Computed values

Q: What does LDA on r²SCAN geometries give for the γ-line for a rigid shift of 1/2[1-10] on the (111) plane of cubic carborundum (F-43m, #216) (on the shuffle plane, 3% out-of-plane compression, constant-stress work term included) (remark: not checked against measurements)?
A: The unstable stacking fault energy (relaxed only along the normal) is 3958 mJ/m².

Q: What does r²SCAN give for the γ-line for a rigid shift of 1/6[11-2] on the (111) plane of cubic aluminium antimonide (F-43m, #216) (glide-type plane, not shuffle) (remark: not checked against measurements)?
A: The unstable stacking fault energy (relaxed only along the normal) is 1130 mJ/m², the fraction of the slip at the energy's maximum (relaxed only along the normal) is 0.5, the greatest restoring stress (relaxed only along the normal) is 14.79 GPa and the fault energy after the whole slip (relaxed only along the normal) is 31.0 mJ/m².